Calculations on gaseous WF5(SMe) (name: pentafluoro(methanethiolato)tungsten) with ωB97M-V//ωB97X-D3(BJ) yield a S 3p share of the orbital emptied by vertical ionization of 72 %, a W 5d share of the orbital emptied by vertical ionization of 11 %, a F 2p share of the orbital emptied by vertical ionization of 9 %, a H 1s share of the orbital emptied by vertical ionization of 5 % and a root-mean-square radius of the orbital emptied by vertical ionization of 1.6 Å.

Calculations on gaseous AlS (name: aluminium monosulfide) with ωB97M-V//ωB97X-D3(BJ) yield a S 3p share of the orbital emptied by vertical ionization of 85 %, a Al 3p share of the orbital emptied by vertical ionization of 13 % and a root-mean-square radius of the orbital emptied by vertical ionization of 1.4 Å.

With ωB97M-V//ωB97X-D3(BJ), we obtain for gaseous AsH2(SH) (name: (sulfanyl)arsine) a S 3p share of the orbital emptied by vertical ionization of 91 %, a H 1s share of the orbital emptied by vertical ionization of 7 % and a root-mean-square radius of the orbital emptied by vertical ionization of 1.5 Å.

Calculations on gaseous IrS2 (name: iridium disulfide) with ωB97M-V//ωB97X-D3(BJ) (remark: spin-contaminated) yield a S 3p share of the orbital emptied by vertical ionization of 52 %, a Ir 5d share of the orbital emptied by vertical ionization of 46 % and a root-mean-square radius of the orbital emptied by vertical ionization of 1.7 Å.